Simulation summary

Compound & Symmetry & System & Method & Remark & Defect contribution to the mean phonon scattering rate at 1 THz [ns⁻¹] & Defect contribution to the mean phonon scattering rate at 1.5 THz [ns⁻¹] \\
\hline
ZnInGaO4 & R3m & H_i, ordered approximant, net defect charge +1 e, 1×10²⁶ defects/m³, e-ph scattering omitted & r2SCAN + T-matrix and Boltzmann transport & this method missed its lab check on dopants that give free carriers; the defect's scattering is probably a little low; the real, disordered material conducts heat much less well; rough, as an atom is too loosely held to be harmonic & 1.4 & 13 \\